| crystal | case | theory | remark | result |
|---|---|---|---|---|
| the aqueous equilibrium [SbF2(OH)2]⁻ + H2O ⇌ [SbF2(OH)3]²⁻ + H⁺ | - | LC-ωPBE-D3(BJ)/SMD//B3LYP-D4 with no outer waters and a literature proton hydration energy | the same calculation in ωB97M-V/SMD missed its lab check; the method's mean absolute error on like measurements is 4.1 log units | acidity constant pK_a at 25 °C 25.2 |
| aqueous-phase deprotonation reaction [Co(NH3)(H2O)5]²⁺ → [Co(NH3)(OH)(H2O)4]⁺ + H⁺ | - | LC-ωPBE-D3(BJ)/SMD//B3LYP-D4 with no outer waters and a literature proton hydration energy | the same calculation in ωB97M-V/SMD missed its lab check; the method's mean absolute error on like measurements is 4.1 log units; a structure keeps a stray imaginary mode | acidity constant pK_a at 25 °C 11.2 |
| aqueous-phase deprotonation reaction [Pd(NH3)2(H2O)2]²⁺ → [Pd(NH3)2(OH)(H2O)]⁺ + H⁺ | - | ωB97M-V/C-PCM//B3LYP-D4 with no outer waters and a literature proton hydration energy | the same calculation in ωB97M-V/SMD missed its lab check | acidity constant pK_a at 25 °C 0.4 |
| acid dissociation [Au(OH)2(H2O)2]⁺ ⇌ [Au(OH)3(H2O)] + H⁺ in water | - | ωB97M-V/SMD//B3LYP-D4 with 12 explicit outer waters plus a DLPNO-CCSD(T) correction found without them | the same calculation in ωB97M-V/SMD missed its lab check; the method's mean absolute error on like measurements is 1.9 log units | acidity constant pK_a at 25 °C 2.5 |
| [Ge(OH)3(H2O)2]⁺ = [Ge(OH)4] + H2O + H⁺ (aqueous) | - | ωB97M-V/SMD//B3LYP-D4 with no outer waters and a literature proton hydration energy | this method missed its lab check; the method's mean absolute error on like measurements is 4.1 log units | acidity constant pK_a at 25 °C -10.9; standard Gibbs free energy change for the reaction at 25 °C -62.4 kJ mol⁻¹ |
| [FeCl2(H2O)4]⁺ = [FeCl2(OH)(H2O)2] + H2O + H⁺ (aqueous) | - | LC-ωPBE-D3(BJ)/SMD//B3LYP-D4 with no outer waters and a literature proton hydration energy | the same calculation in ωB97M-V/SMD missed its lab check; the method's mean absolute error on like measurements is 4.1 log units | acidity constant pK_a at 25 °C 0.1 |
| reaction [Au(NH3)3(H2O)]³⁺ ⇌ [Au(NH3)3(OH)]²⁺ + H⁺ in aqueous solution | - | r²SCAN-D4/SMD//B3LYP-D4 with 12 explicit outer waters | the same calculation in ωB97M-V/SMD missed its lab check; the method's mean absolute error on like measurements is 2.6 log units | acidity constant pK_a at 25 °C 0.1 |
| the aqueous equilibrium [SnF3(OH)(H2O)2] ⇌ [SnF3(OH)2(H2O)]⁻ + H⁺ | - | ωB97M-V/C-PCM//B3LYP-D4 with no outer waters and a literature proton hydration energy | the same calculation in ωB97M-V/SMD missed its lab check | acidity constant pK_a at 25 °C -2.4 |
| acid dissociation [Fe(C3H2O4)(H2O)4]⁺ ⇌ [Fe(C3H2O4)(OH)(H2O)3] + H⁺ in water | ligand, in any protonation state: malonate | ωB97M-V/SMD//B3LYP-D4 with no outer waters and a literature proton hydration energy | this method missed its lab check; the method's mean absolute error on like measurements is 4.1 log units | acidity constant pK_a at 25 °C -0.3; standard Gibbs free energy change for the reaction at 25 °C -2.0 kJ mol⁻¹ |
| aqueous-phase deprotonation step [Ge(C2O4)(OH)2(H2O)2] → [Ge(C2O4)(OH)3(H2O)]⁻ + H⁺ | ligand, in any protonation state: oxalate | PBE0-D3(BJ)/SMD//B3LYP-D4 with 12 explicit outer waters | the same calculation in ωB97M-V/SMD missed its lab check; the method's mean absolute error on like measurements is 2.2 log units | acidity constant pK_a at 25 °C 1.0 |
| the aqueous equilibrium [Zn(NH2OH)(H2O)5]²⁺ ⇌ [Zn(NH2OH)(OH)(H2O)4]⁺ + H⁺ | ligand, in any protonation state: hydroxylamine | r²SCAN-D4/SMD//B3LYP-D4 with no outer waters and a literature proton hydration energy | the same calculation in ωB97M-V/SMD missed its lab check; the method's mean absolute error on like measurements is 4.0 log units; a structure keeps a stray imaginary mode | acidity constant pK_a at 25 °C 6.1 |
| the aqueous equilibrium [Mo(OH)2(H2O)4]⁺ ⇌ [Mo(OH)3(H2O)3] + H⁺ | - | ωB97M-V/C-PCM//B3LYP-D4 with no outer waters and a literature proton hydration energy | the same calculation in ωB97M-V/SMD missed its lab check | acidity constant pK_a at 25 °C 7.0 |